Simulation summary

Crystal, Symmetry, Theory, Result
ordered Hg₀.₈Cd₀.₂S, P3m1, r2SCAN+rVV10, per-atom electron population of the occupied Hg(5d) states 10; normalized first moment of the occupied Hg 5d projected density of states about the VBM -6.49 eV; per-atom electron population of the occupied Cd(4d) states 10; normalized first moment of the occupied Cd 4d projected density of states about the VBM -8.09 eV; per-atom electron population of the occupied S(3p) states 5.1; normalized first moment of the occupied S 3p projected density of states about the VBM -2.71 eV
La4RuPd3, Pmm2, r2SCAN, per-atom electron population of the occupied Pd(4d) states 9.2; band center ε_4d − E_F of occupied Pd states -3.31 eV
ScZnGa4, Immm, r2SCAN, per-atom electron population of the occupied Ga(4p) states 2.3; band center ε_4p − E_F of occupied Ga states -3.91 eV
Co₂MnCr, P4/mmm, r2SCAN, per-atom electron population of the occupied Cr(3d) states 5.0; band center ε_3d − E_F of occupied Cr states -2.52 eV; per-atom electron population of the occupied Mn(3d) states 5.8; band center ε_3d − E_F of occupied Mn states -2.68 eV; per-atom electron population of the occupied Co(3d) states 7.8; band center ε_3d − E_F of occupied Co states -2.39 eV
Ba4AsSBr2, P2/m, r2SCAN+rVV10, per-atom electron population of the occupied Ba(5p) states 5.9; band center ε_5p − E_F of occupied Ba states -14.71 eV; per-atom electron population of the occupied As(4s) states 1.8; band center ε_4s − E_F of occupied As states -10.05 eV; per-atom electron population of the occupied As(4p) states 5.0; band center ε_4p − E_F of occupied As states -2.17 eV
InCuPtNi, F4̄3m, r2SCAN, per-atom electron population of the occupied Ni(3d) states 8.9; band center ε_3d − E_F of occupied Ni states -1.38 eV; per-atom electron population of the occupied Pt(5d) states 9.1; band center ε_5d − E_F of occupied Pt states -3.31 eV; per-atom electron population of the occupied Cu(3d) states 9.7; band center ε_3d − E_F of occupied Cu states -3.08 eV
Pt₂CoY₆, P2₁/c, r2SCAN, per-atom electron population of the occupied Y(4d) states 2.0; band center ε_4d − E_F of occupied Y states -1.91 eV; per-atom electron population of the occupied Co(3d) states 8.0; band center ε_3d − E_F of occupied Co states -1.79 eV; per-atom electron population of the occupied Pt(5d) states 9.0; band center ε_5d − E_F of occupied Pt states -3.74 eV
Zn₁₁AgZr, C2/m, r2SCAN, per-atom electron population of the occupied Zr(4d) states 3.8; band center ε_4d − E_F of occupied Zr states -1.79 eV; per-atom electron population of the occupied Ag(4d) states 9.8; band center ε_4d − E_F of occupied Ag states -5.88 eV; per-atom electron population of the occupied Zn(3d) states 10; band center ε_3d − E_F of occupied Zn states -7.83 eV
C11H8FeN4O7, P-1, r2SCAN+rVV10, per-atom electron population of the occupied Fe(3d) states 6.1; normalized first moment of the occupied Fe 3d projected density of states about the VBM -3.65 eV; per-atom electron population of the occupied C(2p) states 2.3; normalized first moment of the occupied C 2p projected density of states about the VBM -6.93 eV; per-atom electron population of the occupied O(2p) states 4.9; normalized first moment of the occupied O 2p projected density of states about the VBM -5.88 eV
Pd8In2S, P4/mmm, r2SCAN, per-atom electron population of the occupied Pd(4d) states 9.3; band center ε_4d − E_F of occupied Pd states -2.80 eV; per-atom electron population of the occupied In(5s) states 1.1; band center ε_5s − E_F of occupied In states -6.06 eV; per-atom electron population of the occupied In(5p) states 1.9; band center ε_5p − E_F of occupied In states -3.77 eV
CuUPO, P4/nmm, r2SCAN, per-atom electron population of the occupied P(3p) states 3.9; normalized first moment of the occupied P 3p projected density of states about the VBM -3.80 eV; per-atom electron population of the occupied O(2p) states 4.6; normalized first moment of the occupied O 2p projected density of states about the VBM -5.39 eV
SnAg₅Sr₆, Cmmm, r2SCAN, per-atom electron population of the occupied Ag(4d) states 9.9; band center ε_4d − E_F of occupied Ag states -4.84 eV; per-atom electron population of the occupied Sn(5s) states 1.7; band center ε_5s − E_F of occupied Sn states -6.90 eV; per-atom electron population of the occupied Sn(5p) states 4.2; band center ε_5p − E_F of occupied Sn states -1.29 eV
GaZn₂Ta, P4/mmm, r2SCAN, per-atom electron population of the occupied Ga(4p) states 2.8; band center ε_4p − E_F of occupied Ga states -4.27 eV
Zn₃Pd₂Ti₂, C2/m, r2SCAN, per-atom electron population of the occupied Ti(3d) states 3.0; band center ε_3d − E_F of occupied Ti states -1.98 eV; per-atom electron population of the occupied Pd(4d) states 9.3; band center ε_4d − E_F of occupied Pd states -4.03 eV; per-atom electron population of the occupied Zn(3d) states 10; band center ε_3d − E_F of occupied Zn states -7.61 eV
MgNaAsTe₃, P2₁/m, r2SCAN+rVV10, per-atom electron population of the occupied As(4s) states 1.9; normalized first moment of the occupied As 4s projected density of states about the VBM -10.20 eV; per-atom electron population of the occupied As(4p) states 2.9; normalized first moment of the occupied As 4p projected density of states about the VBM -3.54 eV; per-atom electron population of the occupied Te(5s) states 1.9; normalized first moment of the occupied Te 5s projected density of states about the VBM -10.41 eV
Pt5Ge, P-1, r2SCAN, per-atom electron population of the occupied Pt(5d) states 9.0; band center ε_5d − E_F of occupied Pt states -3.34 eV; per-atom electron population of the occupied Ge(4s) states 1.4; band center ε_4s − E_F of occupied Ge states -9.74 eV; per-atom electron population of the occupied Ge(4p) states 2.7; band center ε_4p − E_F of occupied Ge states -5.29 eV
NiFe, Fd3̄m, r2SCAN, per-atom electron population of the occupied Fe(3d) states 6.7; band center ε_3d − E_F of occupied Fe states -2.95 eV; per-atom electron population of the occupied Ni(3d) states 8.8; band center ε_3d − E_F of occupied Ni states -2.29 eV
La2Ga3, Cmcm, r2SCAN, per-atom electron population of the occupied La(5d) states 2.0; band center ε_5d − E_F of occupied La states -1.49 eV; per-atom electron population of the occupied La(4f) states 0.1; band center ε_4f − E_F of occupied La states -1.15 eV; per-atom electron population of the occupied Ga(4s) states 1.0; band center ε_4s − E_F of occupied Ga states -6.26 eV
Sn₂ZnY₆, P6̄2m, r2SCAN, per-atom electron population of the occupied Y(4d) states 2.1; band center ε_4d − E_F of occupied Y states -1.33 eV; per-atom electron population of the occupied Zn(3d) states 9.9; band center ε_3d − E_F of occupied Zn states -6.94 eV; per-atom electron population of the occupied Sn(5s) states 1.4; band center ε_5s − E_F of occupied Sn states -7.35 eV
Mn₃Sb₄N₄H₁₀O₂S₈, P1̄, r2SCAN+rVV10, per-atom electron population of the occupied S(3p) states 4.7; normalized first moment of the occupied S 3p projected density of states about the VBM -2.91 eV
ULiNa₂S₄, P2/m, r2SCAN, per-atom electron population of the occupied U(6d) states 2.7; per-atom electron population of the occupied U(5f) states 2.8; normalized first moment of the occupied U 5f projected density of states about the VBM -0.84 eV; per-atom electron population of the occupied S(3p) states 4.7; normalized first moment of the occupied S 3p projected density of states about the VBM -1.83 eV
ErW(CN)₈·4H₂O, P4/nmm, r2SCAN+rVV10, per-atom electron population of the occupied O(2p) states 5.0; normalized first moment of the occupied O 2p projected density of states about the VBM -4.17 eV; per-atom electron population of the occupied N(2p) states 3.6; normalized first moment of the occupied N 2p projected density of states about the VBM -2.94 eV; per-atom electron population of the occupied H(1s) states 0.4; normalized first moment of the occupied H 1s projected density of states about the VBM -7.29 eV
CoVTi₂, P4/mmm, r2SCAN, per-atom electron population of the occupied Ti(3d) states 3.0; band center ε_3d − E_F of occupied Ti states -1.88 eV; per-atom electron population of the occupied V(3d) states 3.9; band center ε_3d − E_F of occupied V states -1.66 eV; per-atom electron population of the occupied Co(3d) states 7.8; band center ε_3d − E_F of occupied Co states -2.51 eV
WV₂Nb₈, C2/m, r2SCAN, per-atom electron population of the occupied Nb(4d) states 4.3; band center ε_4d − E_F of occupied Nb states -1.81 eV; per-atom electron population of the occupied V(3d) states 3.8; band center ε_3d − E_F of occupied V states -1.36 eV; per-atom electron population of the occupied W(5d) states 4.9; band center ε_5d − E_F of occupied W states -1.96 eV